First-principles data

Within rev-vdW-DF2, ScNbSn (P4/nmm) is found to have a density of states within about 0.2 eV of the Fermi level of 1.027 states/eV per atom.

rock-salt hafnium carbide (Fm-3m) was studied in HSE12s+SOC, where its density of states within about 0.2 eV of the Fermi level equals 0.103 states/eV per atom.

Within LDA, AgMnO2 (C2/m) (-2% biaxial strain in the (100) plane) (remark: not the ground state) is found to have a density of states within about 0.2 eV of the Fermi level of 0.229 states/eV per atom, a mean Fermi velocity of 2.025 10⁵ m/s, a spin polarisation near the Fermi level of -1.92 % and a largest spin moment on one atom of 3.504 μB.

SrCu2SiAs (I4mm) (on the lattice of SrPd2SiAs) was studied in PBEsol, where its density of states within about 0.2 eV of the Fermi level equals 0.271 states/eV per atom, its Drude plasma energy (mean over directions) equals 4.407 eV, its Drude plasma energy (in the basal plane) equals 4.531 eV, its Drude plasma energy (along c) equals 4.150 eV, its resistivity times mean free path, ρλ (mean over directions) equals 18.55 10⁻¹⁶ Ω m² and its resistivity times mean free path, ρλ (in the basal plane) equals 18.07 10⁻¹⁶ Ω m².

Within PBEsol, Ba2IrPdO6 (Fm-3m) (remark: not the ground state) is found to have a density of states within about 0.2 eV of the Fermi level of 0.506 states/eV per atom, a spin polarisation near the Fermi level of -32.35 % and a largest spin moment on one atom of 1.192 μB.

Within PBEsol, Sc2AsSe (P4/mmm) is found to have a density of states within about 0.2 eV of the Fermi level of 0.391 states/eV per atom, a mean Fermi velocity of 6.265 10⁵ m/s, a shear modulus (Hill average) of 58.48 GPa, a Young's modulus (Hill average) of 145.1 GPa, an elastic constant C11 of 165.2 GPa and an elastic constant C12 of 85.80 GPa.

Hf2CoPtGe2 (P3m1) was studied in HISS+SOC, where its density of states within about 0.2 eV of the Fermi level equals 0.312 states/eV per atom.

Within r2SCAN+rVV10, TaIrCu (Imm2) is found to have a density of states within about 0.2 eV of the Fermi level of 0.496 states/eV per atom and a mean Fermi velocity of 4.891 10⁵ m/s.

Within HISS, ZrRuPdGa (F-43m) is found to have a density of states within about 0.2 eV of the Fermi level of 0.550 states/eV per atom and a mean Fermi velocity of 4.933 10⁵ m/s.

Within r²SCAN, Hf2TiN (Immm) is found to have a density of states within about 0.2 eV of the Fermi level of 0.497 states/eV per atom, a mean Fermi velocity of 3.751 10⁵ m/s, a shear modulus (Hill average) of 89.85 GPa, a Young's modulus (Hill average) of 228.4 GPa, a Poisson's ratio (Hill average) of 0.271 and a longitudinal speed of sound in a polycrystal of 5.165 km/s.

Within HSE06, SrCuBi (P-6m2) is found to have a density of states within about 0.2 eV of the Fermi level of 0.118 states/eV per atom, a shear modulus (Hill average) of 27.16 GPa, a Young's modulus (Hill average) of 67.36 GPa, an elastic constant C11 of 102.4 GPa, an elastic constant C12 of 35.17 GPa and an elastic constant C13 of 12.74 GPa.

Ni2CoGa (F-43m) was studied in WC, where its density of states within about 0.2 eV of the Fermi level equals 1.470 states/eV per atom, its mean Fermi velocity equals 1.720 10⁵ m/s, its spin polarisation near the Fermi level equals -64.83 % and its largest spin moment on one atom equals 1.126 μB.

NbReS3Se (P3m1) was studied in r2SCAN+D3(BJ)+SOC, where its density of states within about 0.2 eV of the Fermi level equals 0.689 states/eV per atom.

Within PBEsol, ZrCuGa5 (P4/mmm) is found to have a density of states within about 0.2 eV of the Fermi level of 0.379 states/eV per atom.

Within PBEsol, BaRu (P63/mmc) is found to have a density of states within about 0.2 eV of the Fermi level of 1.448 states/eV per atom, a mean Fermi velocity of 3.451 10⁵ m/s, a Drude plasma energy (mean over directions) of 5.379 eV, a Drude plasma energy (in the basal plane) of 2.052 eV, a Drude plasma energy (along c) of 8.853 eV and a resistivity times mean free path, ρλ (mean over directions) of 11.19 10⁻¹⁶ Ω m².

NbIrCo2 (P4/mmm) (-1.6% biaxial strain in the (110) plane) was studied in HSEsol, where its density of states within about 0.2 eV of the Fermi level equals 0.308 states/eV per atom, its mean Fermi velocity equals 5.624 10⁵ m/s, its energy relative to the unstrained cell equals 13.15 meV/atom and its mean in-plane stress, positive in tension equals -10.97 GPa.

Within SOGGA, Ga2NSb (Pmc21) is found to have a density of states within about 0.2 eV of the Fermi level of 0.231 states/eV per atom.

C54 TiSi2 (Fddd) was studied in HSEsol, where its density of states within about 0.2 eV of the Fermi level equals 0.279 states/eV per atom.

Within r²SCAN, Al3SeS (P2/m) is found to have a density of states within about 0.2 eV of the Fermi level of 0.182 states/eV per atom.

TaZnGaMg (I-4m2) (on the lattice of TaZnGaAl) was studied in r²SCAN, where its density of states within about 0.2 eV of the Fermi level equals 0.670 states/eV per atom, its mean Fermi velocity equals 3.894 10⁵ m/s, its Drude plasma energy (mean over directions) equals 4.595 eV, its Drude plasma energy (in the basal plane) equals 4.255 eV, its Drude plasma energy (along c) equals 5.209 eV and its resistivity times mean free path, ρλ (mean over directions) equals 11.10 10⁻¹⁶ Ω m².

Within HSE03+SOC, LuNi2Si2 (I4/mmm) (-1% uniaxial strain along [100]) is found to have a density of states within about 0.2 eV of the Fermi level of 0.447 states/eV per atom, an energy relative to the unstrained cell of 0.859 meV/atom and a uniaxial stress, positive in tension of -1.856 GPa.

Within r2SCAN+D3(BJ)-ATM, Sc6RhP2 (P-62m) is found to have a density of states within about 0.2 eV of the Fermi level of 1.263 states/eV per atom.

Within r²SCAN, NiCuAg3 (Cm) (at 8 GPa) is found to have a density of states within about 0.2 eV of the Fermi level of 0.391 states/eV per atom.

Within PBEsol, TaPt8 (I4/mmm) is found to have a density of states within about 0.2 eV of the Fermi level of 0.855 states/eV per atom, a shear modulus (Hill average) of 99.50 GPa, a Young's modulus (Hill average) of 267.6 GPa, an elastic constant C11 of 421.7 GPa, an elastic constant C12 of 194.6 GPa and an elastic constant C13 of 242.2 GPa.

SrAg5Cd (I-4m2) was studied in r²SCAN, where its density of states within about 0.2 eV of the Fermi level equals 0.387 states/eV per atom.

ZrPtZn (P-62m) (on the lattice of ZrPtAl) was studied in PBEsol, where its density of states within about 0.2 eV of the Fermi level equals 0.699 states/eV per atom.

Within LDA, Zn2CoSn (P63/mmc) is found to have a density of states within about 0.2 eV of the Fermi level of 0.369 states/eV per atom.

Within PBEsol, ordered Si0.5Sn0.5 (Cm) is found to have a density of states within about 0.2 eV of the Fermi level of 0.076 states/eV per atom.

Ti4CN2 (I4/mmm) was studied in SG4, where its density of states within about 0.2 eV of the Fermi level equals 0.586 states/eV per atom.

Within r²SCAN, RhNiAl2 (Pmma) is found to have a density of states within about 0.2 eV of the Fermi level of 0.414 states/eV per atom and an energy relative to the P4/mmm structure of 2.83 meV/atom.

Within HSE06, YNiAgZn (R3m) is found to have a density of states within about 0.2 eV of the Fermi level of 0.467 states/eV per atom and a mean Fermi velocity of 6.394 10⁵ m/s.

MgNiO2 (I41/amd) (+1% biaxial strain in the (001) plane) was studied in PBEsol (remark: not the ground state), where its density of states within about 0.2 eV of the Fermi level equals 0.270 states/eV per atom, its spin polarisation near the Fermi level equals -18.44 %, its largest spin moment on one atom equals 1.424 μB, its energy relative to the unstrained cell equals 1.847 meV/atom and its mean in-plane stress, positive in tension equals 3.270 GPa.